Computed values

rev-vdW-DF2//r2SCAN+rVV10 gives the reaction Y(MeCp)3 → Y(MeCp)2* + MeCp* (Y(MeCp)3 = tris(methylcyclopentadienyl)yttrium) at a full inhibitor layer of butanethiol (bound by BuSH → C4H9S* + ½ H2; 5.6 per nm²), less one molecule per cell, on bare TiN(100) (1.78 nm² cell) (remark: not checked against measurements; a surface atom is drawn up, over an unknown barrier; from a constrained structure, not a true saddle; its electronic state is in doubt; the reference layer relaxed to a lower form) a transition-state energy relative to the separated reactants of 7.41 eV, a surface reaction barrier starting from the adsorbed state of 7.98 eV and a shift of the transition-state energy by the inhibitor, inhibited less uninhibited surface, each at its best site of 7.78 eV. r2SCAN+rVV10 predicts that the reaction Ta(NtBu)(NMe2)3 → Ta(NtBu)(NMe2)2* + NMe2* (Ta(NtBu)(NMe2)3 = (tert-butylimido)tris(dimethylamido)tantalum) at a full inhibitor layer of (dimethylamino)trimethylsilane (bound by SiMe3(NMe2) → SiC5H14N* + ½ H2; 2.0 per nm²) on bare molybdenum(110) (surface cell area 1.54 nm²) (remark: not checked against measurements; the inhibitors move aside, over an unknown barrier) has a reaction energy to the adsorbed products, relative to the separated reactants of 1.24 eV.